Computed values

hydroxylated (010) surface of β-Ga2O3 with OH densities of 5.8 nm⁻² (terminal) and 5.8 nm⁻² (bridging), Sn atom (in C4H13N2OSn; bonded to 2 N and O, and to 3 O of the surface) of the adsorbed product of the step O-Sn(NMe2)3* + H2O → O-Sn(NMe2)2(OH)* + HNMe2 (earlier: Sn(NMe2)4 binds at O-H and loses NMe2 as HNMe2), coverage 0.73 per nm²; HSE06 ΔSCF on r2SCAN+rVV10 geometries (remark: its lab check passed, but had no case like this; its calibration, in a metal, may not carry over; the product may have lower forms); Sn 3d5/2 binding energy (referenced to the vacuum level of the adsorbate-free surface, calibrated to one measured line) 491.86 eV
α-cristobalite SiO2(101) with 4.9 NH2 per nm², Sn atom (in C6H18N3Sn; bonded to 3 N, and to N of the surface) of the adsorbed product of the step N-H* + Sn(NMe2)4 → N-Sn(NMe2)3* + HNMe2, coverage 0.61 per nm²; r2SCAN ΔSCF on r2SCAN+rVV10 geometries (remark: its lab check passed, but had no case like this; one of several forms of this termination; the surface is metastable, as it has a lower form; its calibration, in a metal, may not carry over; the product may have lower forms); Sn 3d5/2 binding energy (referenced to the vacuum level of the adsorbate-free surface, calibrated to one measured line) 490.74 eV
amorphous InGaZnO4 with 6.9 OH per nm², Sn atom (in C2H7O3Sn; bonded to 3 O, and to 2 O of the surface) of the adsorbed product of the step O-Sn(OMe)3* + H2O → O-Sn(OH)(OMe)2* + MeOH (earlier: Sn(OMe)4 monomer binds at O-H and loses OMe as MeOH), coverage 0.86 per nm²; HSE06 ΔSCF on r2SCAN+rVV10 geometries (remark: its lab check passed, but had no case like this; one small patch, and a learned potential made the glass; the surface is metastable, as it has a lower form; its calibration, in a metal, may not carry over; the product may have lower forms); Sn 3d5/2 binding energy (referenced to the vacuum level of the adsorbate-free surface, calibrated to one measured line) 491.99 eV